{"formula": "tetragonal (P42/nmc) ZrO2 with Ca on 6.25% of the cation sites and Mo on 6.25% of the cation sites", "case": "stress-free, one quasi-random Zr28Ca2Mo2O64 cell", "xc": "r2SCAN+rVV10", "mean atomic charge of Ca from Bader analysis [e]": 1.60, "mean atomic charge of Zr from Bader analysis [e]": 2.69, "mean atomic charge of Mo from Bader analysis [e]": 2.82, "mean atomic charge of O from Bader analysis [e]": -1.32}